Calculated properties

Formula  Case  Functional  Shortest bond length Ga-As [Å]  Longest bond length Ga-As [Å]  Bond length Ga-O (to the adsorbate) [Å]
bare GaAs(110)  surface Ga atom (bonded to 3 As, and to O of the adsorbate; 0.5 Å below the adsorbate-free surface's top heavy atom) beside intact adsorbed EtOH, coverage 0.74 per nm²  r²SCAN+rVV10  2.43  2.45  2.08